Calculated properties

compound, symmetry, method, mean density of states in a window of roughly ±0.4 eV centred on E_F [states/eV per atom]
Cu3 Pt1 Zn4, No. 51, HSE03, 0.251